Simulation summary

DFT-PBEsol run on InPtMg₂Sr (space group I4mm, No. 107) finished: computed band gap = 0.00 eV
DFT-r2SCAN run on Be2Zn3STe4 (space group R3m) finished: static k value = 14.5
rev-vdW-DF2 run on Pb₂HgCl₄ (space group C2/m, No. 12) finished: average volume per atom = 36.5 Å³ per atom
DFT-PBEsol run on Cd5HgS4Se2 (space group P3m1) finished: bulk elastic modulus = 57 GPa
DFT-PBEsol run on Sn₃CdTeSSe₂ (space group Amm2, No. 38), on the lattice of CdZn3TeSSe2 finished: DOS within ~0.2 eV of EF = 0.315 states/eV per atom
DFT-r2SCAN run on GaIrHf (space group F4̄3m, No. 216), on the lattice of HfIrSn finished: mean nearest-neighbor separation = 2.739 Å, avg. NN distance at the Ga site (4 neighbors) = 2.739 Å
TM run on AgTaSc (space group P4/nmm, No. 129) finished: computed band gap = 0.00 eV
r2SCAN+rVV10 run on AgTi₂H₂ (space group I4/mmm, No. 139), on the lattice of Ti2FeH2 finished: computed band gap = 0.00 eV
DFT-PBEsol run on ordered Ba₀.₅Sr₁.₅Zn (space group P4mm, No. 99) finished: C33 = 30.86 GPa, C44 = 12.61 GPa, ν_VRH = 0.213, isotropic aggregate VP = 3.027 km s⁻¹, transverse sound velocity vt of the polycrystalline aggregate = 1.827 km s⁻¹, Debye temperature ΘD from the average sound velocity = 181.3 K
DFT-PBEsol run on ordered Cs₀.₅K₁.₅AgAs (space group Pm, No. 6) (remark: doubtful) finished: static k value = 12.6
WC run on Ca₂SrF₆ (space group P3̄1m, No. 162), -0.8% biaxial strain in the (0001) plane finished: average volume per atom = 16.7 Å³ per atom
DFT-r2SCAN run on CuAuCdSiTe4 (space group I-4) finished: mass density = 6.444 g/cm³, mean nearest-neighbor separation = 2.618 Å, lattice parameter a = 6.244 Å, c lattice constant = 12.05 Å, average distance from Cu to its 4 nearest neighbors = 2.565 Å, average distance from Au to its 4 nearest neighbors = 2.730 Å